First-principles data

rev-vdW-DF2 on r2SCAN+rVV10 geometries run on amorphous SiCN:H with a hydrogen content of 39 at.% (simulation cell Si36N22C28H54), reaction Si-C + CH3OH → Si-OCH3 + H-C of one molecule with one Si-C bond, 3 typical bonds, averaged (remark: barely checked against measurements; the glass is a bond-switching model; probably about 0.2 eV too low, to judge by coupled cluster on molecules; many such bonds gave no path) finished: E_TS (vs. free gas + empty glass) = 2.50 eV, activation barrier ΔE‡ referenced to the molecule's most stable precursor state at the bond = 3.03 eV
HSE06 on r2SCAN geometries run on a-InGaZnO4 (cooling rate 270 K/ps), O atom (neighbours Ga at 1.86 Å (which has 4 O), Zn at 1.90 Å (4 O), In at 2.10 Å (4 O); 2.7 Å from the defect) at an O vacancy (charge +1; the missing O was bonded to 2 In and 1 Zn; nearest metals Zn at 1.9 Å, In at 2.2 Å, In at 2.5 Å, Zn at 2.8 Å and Zn at 3.1 Å) (remark: not checked against measurements; a learned potential made the glass; this form is never the stable one in HSE06) finished: ¹⁷O isotropic hyperfine coupling constant = -64.5 MHz, ¹⁷O HFC tensor principal value of least magnitude = -53.6 MHz, principal ¹⁷O hyperfine coupling constant of intermediate magnitude = -53.8 MHz, ¹⁷O hyperfine tensor eigenvalue of greatest magnitude = -86.0 MHz
PBEsol on HSE06 geometries run on quartz (SiO2) (P3_221, #154), V(O)-Mg(Si) complex, charge +1, spin 1/2, about C1 symmetry, nucleus: Mg with 3 O at 1.80 to 1.96 Å, part of the defect, 1.96 Å from the atom with the most spin (remark: HSE06, which gave the structure, may spread the hole too far) finished: ²⁵Mg NQCC = -31.8 MHz, spin density integrated over the atom's Voronoi cell = -0.007 electrons
r2SCAN+rVV10 run on amorphous MoO3 with an OH density of 4.1 nm⁻², as a model of native Mo oxide, reaction Ru(tmm)(CO)3 → Ru(tmm)(CO)2* + CO (Ru(tmm)(CO)3 = tricarbonyl(trimethylenemethane)ruthenium) at a full inhibitor layer of (dimethylamino)trimethylsilane (bound by SiMe3(NMe2) + H* → SiC3H9* + C2H7N; 2.7 per nm²), supercell area of 1.46 nm² (remark: one patch of a glass that a learned potential made) finished: partial charge of the reacting O atom at the transition state from Bader analysis = -0.88 e, partial charge of the reacting Ru atom at the transition state from Bader analysis = 0.87 e, partial charge of the reacting C atom at the transition state from Bader analysis = 1.17 e